Calculated properties

Within r2SCAN, W₃Ta₂NbAl₂ (Pm) is found to have a ⟨d⟩ from the Nb site to its 14 NNs of 2.947 Å.
Within r2SCAN, TaW₂Ti₄Nb₂ (C2/m) is found to have a ⟨d⟩ from the Nb site to its 14 NNs of 2.998 Å.